r2SCAN+rVV10 with HSE06 band edges run on SrCaSe2 (space group P4/nmm), Ca vacancy finished: (-1/-2) defect level above the top of the valence band = 1.03 eV, (-1/-2) defect level below the bottom of the conduction band = 1.96 eV
HSE06 hybrid DFT run on wurtzite gallium(III) nitride (space group P6₃mc), C_Ga-S_N associate (remark: the host may rearrange around C_Ga–S_N(0)) finished: (+1/0) defect level above the top of the valence band = 3.06 eV, (+1/0) defect level below the bottom of the conduction band = 0.14 eV
HSE06 hybrid DFT run on MgGeN2 (space group I-42d), Ge vacancy finished: (+4/+3) defect level above the top of the valence band = 0.44 eV, (+4/+3) defect level below the bottom of the conduction band = 3.52 eV, (+3/+2) defect level above the top of the valence band = 0.76 eV, (+3/+2) defect level below the bottom of the conduction band = 3.20 eV, (+2/+1) defect level above the top of the valence band = 1.35 eV, (+2/+1) defect level below the bottom of the conduction band = 2.61 eV
r2SCAN with HSE06 band edges run on BaGeTeO6 (space group P-6c2), F on O's site finished: (+1/0) defect level above the top of the valence band = 3.69 eV, (+1/0) defect level below the bottom of the conduction band = 1.25 eV, (0/-1) defect level above the top of the valence band = 3.73 eV, (0/-1) defect level below the bottom of the conduction band = 1.22 eV
HSE06 hybrid DFT run on CdErCsTe₃ (space group Cmcm), Li_Cd center (remark: 4f levels left out) finished: (0/-1) defect level above the top of the valence band = 0.05 eV, (0/-1) defect level below the bottom of the conduction band = 2.15 eV
HSE06 hybrid DFT run on tin tetraborate (SnB₄O₇) (space group Pmn2₁), Hᵢ center finished: (+1/-1) defect level above the top of the valence band = 3.30 eV, (+1/-1) defect level below the bottom of the conduction band = 1.50 eV
r2SCAN with HSE06 band edges run on LiNbO3-type ZnGeO3 (space group R3c), interstitial Ge finished: (+2/+1) defect level above the top of the valence band = 3.25 eV, (+2/+1) defect level below the bottom of the conduction band = 0.42 eV, (+1/0) defect level above the top of the valence band = 3.45 eV, (+1/0) defect level below the bottom of the conduction band = 0.23 eV
DD-RSH-CAM run on lithium orthoniobate (Li₃NbO₄) (space group P2/c), W_Nb center finished: (+1/0) defect level above the top of the valence band = 5.03 eV, (+1/0) defect level below the bottom of the conduction band = 2.01 eV
r2SCAN with HSE06 band edges run on two-layer pseudowollastonite (CaSiO3) (space group C2/c), F on O's site, site 8f at 0.23 0.4 0.39 finished: (+1/-1) defect level above the top of the valence band = 4.97 eV, (+1/-1) defect level below the bottom of the conduction band = 1.57 eV
r2SCAN+rVV10 with HSE06 band edges run on K3Al2As3 (space group P21/m), Ge on As's site, site 2e at 0.31 0.25 0.47 finished: (0/-1) defect level above the top of the valence band = 0.60 eV, (0/-1) defect level below the bottom of the conduction band = 1.48 eV
r2SCAN+rVV10 with HSE06 band edges run on CdMgTe₂ (space group P4̄m2), V_Te center (remark: further charges may be stable) finished: (+2/0) defect level above the top of the valence band = 1.05 eV, (+2/0) defect level below the bottom of the conduction band = 1.32 eV, (0/-2) defect level above the top of the valence band = 2.16 eV, (0/-2) defect level below the bottom of the conduction band = 0.21 eV
HSE06 hybrid DFT run on monoclinic hafnia, Sc_Hf center finished: (0/-1) defect level above the top of the valence band = 0.56 eV, (0/-1) defect level below the bottom of the conduction band = 5.13 eV
r2SCAN+rVV10 with HSE06 band edges run on CdZnTe2 (space group R3m), interstitial H finished: (+1/-1) defect level above the top of the valence band = 0.87 eV, (+1/-1) defect level below the bottom of the conduction band = 0.82 eV
PBE0 run on hafnium orthosilicate (HfSiO₄) (space group I4₁/amd), N_O-Hᵢ associate (remark: N_O–H_i(-2) is lower with its parts further apart) finished: (0/-2) defect level above the top of the valence band = 6.43 eV
r2SCAN+rVV10 with HSE06 band edges run on 2H-gallium antimonide, Gaᵢ center (remark: further charges may be stable) finished: (+1/0) defect level above the top of the valence band = 0.73 eV, (+1/0) defect level below the bottom of the conduction band = 0.01 eV
HSE06 hybrid DFT run on C₆H₄Ag₂N₂O₅ (space group P2₁/c), V_N center, Wyckoff 4e, x = 0.26, y = 0.2, z = 0.68 finished: (0/-1) defect level above the top of the valence band = 0.66 eV, (0/-1) defect level below the bottom of the conduction band = 2.24 eV